{"compound": "ordered AmAs₀.₂₅P₀.₇₅", "space_group": "Pm3̄m", "method": "HSE06", "remark": "doubtful: it includes the strain energy of another functional's geometry", "mixing energy relative to AmP and AmAs in the Fm3̄m structure [meV atom⁻¹]": 8.124}